Simulation summary

compound & space group & method & remark & result \\
\hline
RbZnSb & P-6m2 & PBEsol & - & m$_h$* (harmonic average over directions) 0.114 mₑ; modulus of rigidity (Hill average) 18.06 GPa; Young's modulus E in the Hill approximation 44.39 GPa; elastic stiffness coefficient c$_{11}$ 80.18 GPa; elastic stiffness coefficient c$_{12}$ 25.88 GPa \\
NbV$_3$O$_{10}$ & P1, No. 1 & HSE03 & doubtful & m$_h$* (harmonic average over directions) 5.655 mₑ \\
RbCdClBr$_2$ & P2$_1$/m, No. 11 & LAK & doubtful & m$_h$* (harmonic average over directions) 3.374 mₑ \\
ordered Cd$_{0.5}$Zn$_{0.5}$S$_{0.25}$Te$_{0.5}$Se$_{0.25}$ & Pm, No. 6 & r2SCAN & - & m$_h$* (harmonic average over directions) 0.241 mₑ; maximum phonon frequency at Γ (simulation cell) 266.7 cm-1; energy of mixing ΔE$_{mix}$ (reference states: Cd$_2$Zn$_2$STe$_3$ and Cd$_2$Zn$_2$SSe$_3$, both in space group Amm2) 15.63 meV per atom \\
CsRbSr2Bi2 & P4mm & vdW-DF3-opt1 & - & m$_h$* (harmonic average over directions) 0.738 mₑ \\
ordered CsPbICl$_{1.5}$Br$_{0.5}$ & Amm2, No. 38 & BEEF-vdW & - & m$_h$* (harmonic average over directions) 0.287 mₑ \\
ordered Cd$_{0.4}$Zn$_{0.6}$S$_{0.6}$Se$_{0.4}$ & Imm2, No. 44 & optB88-vdW & - & m$_h$* (harmonic average over directions) 0.279 mₑ \\
IrSnSe & P21/c & r2SCAN & - & m$_h$* (harmonic average over directions) 0.345 mₑ \\
GeAs4STe6 & P-3m1 & rVV10 & - & m$_h$* (harmonic average over directions) 0.164 mₑ; modulus of rigidity (Hill average) 25.37 GPa; Young's modulus E in the Hill approximation 62.90 GPa; elastic stiffness coefficient c$_{11}$ 92.12 GPa; elastic stiffness coefficient c$_{12}$ 22.01 GPa \\
NaCaCO3F & P-6m2 & PBEsol & doubtful & m$_h$* (harmonic average over directions) 1.351 mₑ \\
ordered Ga$_{0.2}$Al$_{0.8}$As & I$\bar{4}$, No. 82 & AM05 & - & m$_h$* (harmonic average over directions) 0.208 mₑ \\
ordered Ba$_{0.5}$Sr$_{0.5}$Zn$_2$O$_3$ & C2/m, No. 12 & PBEsol & doubtful & m$_h$* (harmonic average over directions) 0.960 mₑ \\
ordered Ba$_{0.2}$Sr$_{0.4}$Ca$_{0.4}$O & C2/m, No. 12 & SCAN+rVV10 & doubtful & m$_h$* (harmonic average over directions) 0.932 mₑ \\
TlTaF$_6$ & Fm$\bar{3}$m, No. 225 & LDA & - & m$_h$* (harmonic average over directions) 0.858 mₑ; modulus of rigidity (Hill average) 5.22 GPa; Young's modulus E in the Hill approximation 14.46 GPa; elastic stiffness coefficient c$_{11}$ 51.10 GPa; elastic stiffness coefficient c$_{12}$ 5.70 GPa \\
K$_2$LiAs & R3m, No. 160 & r2SCAN & doubtful: two programs disagree under PBEsol & m$_h$* (harmonic average over directions) 0.497 mₑ \\
Ga$_2$B$_2$AsPSb$_2$ & C2, No. 5 & MS-PBEl & - & m$_h$* (harmonic average over directions) 0.171 mₑ; energy of mixing ΔE$_{mix}$ (reference states: GaBPSb and GaBAsSb, both in space group I212121) -3.671 meV per atom \\
Cs2BaCl2Br2 & I4/mmm & mBEEF & doubtful & m$_h$* (harmonic average over directions) 4.179 mₑ \\
SrSb2Sc2O7 & R32 & AM05 & - & m$_h$* (harmonic average over directions) 1.644 mₑ \\
LiTiPtIn & F$\bar{4}$3m, No. 216 & MS-B86bl & - & m$_h$* (harmonic average over directions) 0.981 mₑ \\
Sr$_2$ZnO$_3$ & Immm, No. 71 & PBEsol & - & m$_h$* (harmonic average over directions) 1.568 mₑ; modulus of rigidity (Hill average) 50.97 GPa; Young's modulus E in the Hill approximation 131.1 GPa; Poisson's ratio from the Hill-averaged bulk and shear moduli 0.286; longitudinal wave speed c$_L$ in a polycrystal 5.585 km/s \\
MgScInS$_4$ & Imma, No. 74 & mBEEF & - & m$_h$* (harmonic average over directions) 0.525 mₑ \\
Mg$_3$Zn$_3$S$_2$Te$_4$ & Cm, No. 8 & PBEsol & doubtful & m$_h$* (harmonic average over directions) 0.502 mₑ \\
Cs$_3$Br$_2$Cl & Cmcm, No. 63 & r2SCAN+D4 & - & m$_h$* (harmonic average over directions) 1.940 mₑ; maximum phonon frequency at Γ (simulation cell) 114.6 cm-1 \\
In$_3$YSb$_2$S$_6$ & Cm, No. 8 & r2SCAN & - & m$_h$* (harmonic average over directions) 0.750 mₑ \\
BaAlGaPo4 & I222 & HSE06 & - & m$_h$* (harmonic average over directions) 0.221 mₑ; energy of mixing ΔE$_{mix}$ (reference states: BaAl$_2$Po$_4$ and BaGa$_2$Po$_4$, both in space group I422) 1.060 meV per atom \\
Ba$_3$Sr$_3$P$_3$I$_2$Cl & Cm, No. 8 & r2SCAN & doubtful & m$_h$* (harmonic average over directions) 2.832 mₑ \\
Ba$_4$N$_2$HI & R$\bar{3}$m, No. 166 & AM05 & doubtful & m$_h$* (harmonic average over directions) 1.326 mₑ \\
KLuTe$_2$ & R$\bar{3}$m, No. 166 & r2SCAN & - & m$_h$* (harmonic average over directions) 0.333 mₑ \\
Ga3AlSbAs3 & P3m1 & HSE06 & doubtful: the gap is so narrow that the bands may be inverted & m$_h$* (harmonic average over directions) 0.148 mₑ \\
AgInCl3Br & P1 & r2SCAN & doubtful & m$_h$* (harmonic average over directions) 1.839 mₑ \\
Ca2ScAgO4 & P4/mmm & PBEsol & doubtful & m$_h$* (harmonic average over directions) 0.925 mₑ \\
CsNbO$_3$ & R3m, No. 160 & r2SCAN+D3(BJ) & doubtful & m$_h$* (harmonic average over directions) 2.318 mₑ \\